- hexagonal close-packed Re: r²SCAN mean Fermi velocity ⟨v_F⟩ 5.694 10⁵ m/s
- cubic LaIn3 (space group Pm-3m, No. 221): r²SCAN (remark: doubtful) mean Fermi velocity ⟨v_F⟩ 6.167 10⁵ m/s
- tetragonal IrCuAl2 (space group P4/mmm, No. 123): PBE (remark: doubtful) mean Fermi velocity ⟨v_F⟩ 6.663 10⁵ m/s
- D022 VAl3 (space group I4/mmm, No. 139), at 3 GPa: LDA mean Fermi velocity ⟨v_F⟩ 2.185 10⁵ m/s
- hcp Mg: PBEsol (remark: doubtful) mean Fermi velocity ⟨v_F⟩ 9.210 10⁵ m/s
- tetragonal NaSn (space group P4/mmm, No. 123), on the lattice of NaBi: r²SCAN mean Fermi velocity ⟨v_F⟩ 9.805 10⁵ m/s
- ε-HfH2 (space group I4/mmm): PBEsol (remark: doubtful) mean Fermi velocity ⟨v_F⟩ 5.022 10⁵ m/s
- ZrTaAl2 (space group P4/mmm): PBEsol+SOC (remark: doubtful) mean Fermi velocity ⟨v_F⟩ 4.770 10⁵ m/s
- tetragonal TiAl3 (space group P4/mmm, No. 123): PBEsol+SOC (remark: doubtful) mean Fermi velocity ⟨v_F⟩ 3.751 10⁵ m/s
- cubic Ir3Si (space group Pm-3m, No. 221), on the lattice of Ni3Si: revPBE (remark: doubtful) mean Fermi velocity ⟨v_F⟩ 4.078 10⁵ m/s
- B2 PdCu (space group Pm-3m): LDA mean Fermi velocity ⟨v_F⟩ 3.578 10⁵ m/s, Drude plasma energy ħω_p averaged over directions 5.978 eV, (ρλ)_avg over directions 8.644 10⁻¹⁶ Ω m²
- Ag3Sn (space group Pm-3m): BLYP mean Fermi velocity ⟨v_F⟩ 10.78 10⁵ m/s